When Nb2B [P4_2/mnm, no. 136] is calculated with Meep, on r2SCAN, the wire-grid polarizer extinction ratio at 365 nm is 38.9 dB and the wire grid polarizer transmission (365 nm) is 63 %. When Zn2Pt2Ca2SrP4 [P-3m1, no. 164] is calculated with r2SCAN, the spin polarization of the current (negative for minority spin) is 0.00 %, the ωp,min over all directions is 0.28 eV, the free-carrier plasma frequency along the direction where it is highest is 4.77 eV, the resistivity × mean free path (ρλ) is 25.7 10⁻¹⁶ Ω m², the product of bulk resistivity and mean free path along the most favourable axis is 17.2 10⁻¹⁶ Ω m² and the rms group velocity of electrons at the Fermi energy is 6.84 10⁵ m/s. When Zn2CdTeIBr3 [Imm2, no. 44] is calculated with r2SCAN, the total (electronic + ionic) dielectric constant is 7.2. We ran r2SCAN on CdBaPF [P4/nmm, no. 129] and found that its formation energy is -2.05 eV/atom.